Calculated properties

We ran DFT-r2SCAN on LaHf3N4 (space group R-3m) and found that its V/N is 12.9 Å³ per atom.